compound & symmetry & measured & method & remark & result \\
\hline
Ni12Zn6GdNaO32 & P1, No. 1 & - & r2SCAN+U & the magnetic order is undecided & maximum on-site magnetic moment 6.80 μB; saturation magnetization 0.16 T; energy of the lowest non-ferromagnetic order relative to the ferromagnetic state 0.0 meV per magnetic atom \\
MnFe3Co4 & Im-3m & - & r2SCAN & - & maximum on-site magnetic moment 3.30 μB; saturation magnetization 2.39 T; magnitude of the spin polarisation P at the Fermi energy 63 %; energy of the lowest non-ferromagnetic order relative to the ferromagnetic state 198 meV per magnetic atom \\
WCo2Zn & Fm-3m & - & r2SCAN & - & maximum on-site magnetic moment 1.13 μB; saturation magnetization 0.47 T; magnitude of the spin polarisation P at the Fermi energy 94 %; energy of the lowest non-ferromagnetic order relative to the ferromagnetic state 97 meV per magnetic atom \\
In3Ba9O2 & P-3m1, No. 164 & - & r2SCAN & the magnetic order is undecided & maximum on-site magnetic moment 0.17 μB; saturation magnetization 0.05 T; magnitude of the spin polarisation P at the Fermi energy 37 % \\
Mg3Co2 & P4/mbm & - & r2SCAN & - & maximum on-site magnetic moment 1.68 μB; saturation magnetization 0.42 T; magnitude of the spin polarisation P at the Fermi energy 25 %; energy of the lowest non-ferromagnetic order relative to the ferromagnetic state 45.6 meV per magnetic atom \\
La5Si4 & P41212 & - & r2SCAN & the magnetic order is undecided & maximum on-site magnetic moment 0.22 μB; saturation magnetization 0.09 T; magnitude of the spin polarisation P at the Fermi energy 23 %; energy of the lowest non-ferromagnetic order relative to the ferromagnetic state 2 meV per magnetic atom \\
NaYCrTcO6 & P21 & - & HSE06 & the magnetic order is undecided & maximum on-site magnetic moment 2.33 μB; saturation magnetization 0.11 T; energy of the lowest non-ferromagnetic order relative to the ferromagnetic state -52 meV per magnetic atom \\
MnNaAs & P4/nmm, No. 129 & ordered moment = 4.01 μB (PbFCl type, for Mn, extrapolated to 0 K) & r2SCAN & - & maximum on-site magnetic moment 3.96 μB; saturation magnetization 0.00 T; energy of the lowest non-ferromagnetic order relative to the ferromagnetic state -461 meV per magnetic atom \\